First-principles data

PET-OMat-S (machine-learned potential) predicts that Mg<sub>5</sub>PdAl (space group P4/mmm) has an elastic constant C44 of 37.77 GPa, a Poisson's ratio (Hill average) of 0.293, a longitudinal speed of sound in a polycrystal of 5.424 km/s, a transverse speed of sound in a polycrystal of 2.935 km/s and an elastic Debye temperature of 355.2 K.
PET-OMAD-S+D3(BJ) (machine-learned potential) predicts that Ag<sub>2</sub>GaBTe<sub>4</sub> (space group I-4) has an elastic constant C44 of 20.77 GPa, a highest zone-centre vibration of the computed cell of 508.8 cm⁻¹, a Poisson's ratio (Hill average) of 0.363, a longitudinal speed of sound in a polycrystal of 3.624 km/s, a transverse speed of sound in a polycrystal of 1.681 km/s and an elastic Debye temperature of 190.6 K.
HSE06 predicts that Ba<sub>2</sub>SrSc (space group F-43m) has an elastic constant C44 of 14.92 GPa, a Poisson's ratio (Hill average) of 0.218, a longitudinal speed of sound in a polycrystal of 2.818 km/s, a transverse speed of sound in a polycrystal of 1.692 km/s and an elastic Debye temperature of 153.0 K.
PBEsol predicts that KNaCdS<sub>2</sub> (space group I-4m2) has an elastic constant C44 of -2.45 GPa.
HSE06 gives LaRu<sub>2</sub>B<sub>2</sub> (space group I4/mmm) (remark: doubtful: the cell is unstable against strain in DFT) an elastic constant C44 of 16.62 GPa and a Poisson's ratio (Hill average) of 0.319.
PET-OMat-S (machine-learned potential) gives NaZnSb (space group P6<sub>3</sub>mc) an elastic constant C44 of 29.87 GPa, a Poisson's ratio (Hill average) of 0.246, a longitudinal speed of sound in a polycrystal of 3.885 km/s, a transverse speed of sound in a polycrystal of 2.256 km/s and an elastic Debye temperature of 260.8 K.
PET-MAD-S 1.6 (machine-learned potential) predicts that HfNbCu (space group P4/nmm) has an elastic constant C44 of 51.79 GPa, a Poisson's ratio (Hill average) of 0.337, a longitudinal speed of sound in a polycrystal of 4.154 km/s, a transverse speed of sound in a polycrystal of 2.061 km/s and an elastic Debye temperature of 267.1 K.
EAM (force field) predicts that TiPdPtAu (space group I-4m2) has an elastic constant C44 of 58.57 GPa, a Poisson's ratio (Hill average) of 0.409, a longitudinal speed of sound in a polycrystal of 3.930 km/s, a transverse speed of sound in a polycrystal of 1.544 km/s and an elastic Debye temperature of 206.1 K.
PET-MAD-S 1.6 (machine-learned potential) predicts that K<sub>3</sub>F<sub>2</sub>Cl (space group P-3m1) has an elastic constant C44 of 21.07 GPa, a Poisson's ratio (Hill average) of 0.286, a longitudinal speed of sound in a polycrystal of 4.413 km/s, a transverse speed of sound in a polycrystal of 2.414 km/s and an elastic Debye temperature of 284.5 K.
PET-OMAD-S (machine-learned potential) gives Ir<sub>5</sub>In (space group P-62m) an elastic constant C44 of 89.42 GPa, a Poisson's ratio (Hill average) of 0.317, a longitudinal speed of sound in a polycrystal of 4.639 km/s, a transverse speed of sound in a polycrystal of 2.401 km/s and an elastic Debye temperature of 325.1 K.
MACE-MPA-0 (machine-learned potential) gives Y3Ni2CuAl3 (space group P-62m) an elastic constant C44 of 62.18 GPa, a Poisson's ratio (Hill average) of 0.286, a longitudinal speed of sound in a polycrystal of 5.142 km/s, a transverse speed of sound in a polycrystal of 2.816 km/s and an elastic Debye temperature of 353.0 K.
PBEsol predicts that Ba<sub>2</sub>Ca<sub>3</sub>Ge (space group R-3m) has an elastic constant C44 of 11.22 GPa, a Poisson's ratio (Hill average) of 0.340, a longitudinal speed of sound in a polycrystal of 2.836 km/s, a transverse speed of sound in a polycrystal of 1.397 km/s and an elastic Debye temperature of 139.0 K.